Computed values

formula & system & method & remark & result \\
\hline
non-crystalline In-Ga oxide of metal composition In:Ga = 2:1 & In atom (bonded to 5 O; 3.59 Å from the defect) at an O vacancy (charge 0; the missing O was bonded to 2 In and 1 Ga; nearest metals In at 1.9 Å, In at 2.1 Å, Ga at 2.2 Å, In at 3.6 Å and In at 3.6 Å) & LAK on r2SCAN geometries & such values missed their lab check, which had only other elements; a learned potential made the glass; it may ionize in a larger cell & quadrupole coupling constant C_Q of ¹¹⁵In -262 MHz \\
non-crystalline In-Zn oxide of metal composition In:Zn = 2:1 & In atom (bonded to 5 O at 2.08 to 2.16 Å), defect-free, quenched sample 7 & r²SCAN & such values missed their lab check, which had only other elements; a learned potential made the glass & quadrupole coupling constant C_Q of ¹¹⁵In -76 MHz; electric field gradient asymmetry parameter 0.78 \\
amorphous In-Ga oxide (In:Ga = 1:1) & In atom (bonded to 5 O; to 4 O without the defect; 2.58 Å from the defect) at interstitial H (charge +1; as a hydroxyl; nearest metals In at 2.6 Å, In at 2.6 Å, In at 3.0 Å, In at 3.4 Å and In at 3.4 Å) & HSE06 on r2SCAN geometries & such values missed their lab check, which had only other elements; a learned potential made the glass & quadrupole coupling constant C_Q of ¹¹⁵In -351 MHz \\
non-crystalline In-Zn oxide of metal composition In:Zn = 5:1 & In atom (bonded to 5 O at 2.09 to 2.22 Å) (the higher in coupling of 2 such), defect-free, quenched sample 6 & HSE06 on r2SCAN geometries & such values missed their lab check, which had only other elements; a learned potential made the glass & quadrupole coupling constant C_Q of ¹¹⁵In 253 MHz \\